Crystal; Symmetry; Functional; Result
tetragonal La₅SiTe₄; I4/m; r2SCAN+rVV10; "EFG V_zz (Si) 1.77 ×10²¹ V/m²; electric field gradient asymmetry η at the silicon nucleus 0.00; EFG V_zz (Te) 3.46 ×10²¹ V/m²; electric field gradient asymmetry η at the tellurium nucleus 0.09"
monoclinic Cs₂CdH₂Br₆; C2/m; r2SCAN+rVV10 shifted to the HSE06 gap; "long-wavelength refractive index 1.80; high-frequency dielectric constant 3.24; index of refraction at 589 nm 1.84; long-wavelength refractive-index anisotropy 0.097; optical anisotropy Δn (589 nm) 0.107; ν_d 28"
tetragonal ordered SrPt₂Sb₁.₅As₀.₅; P4̄m2; r²SCAN; "imaginary dielectric function ε_2 (interband only) at 3 eV 7.8; imaginary dielectric function ε_2 (interband only) at 5 eV 7.8"
monoclinic ordered Mg₀.₅Zn₀.₅S; Cm; r2SCAN + SOC; band gap E_g including spin-orbit coupling (r2SCAN) 3.28 eV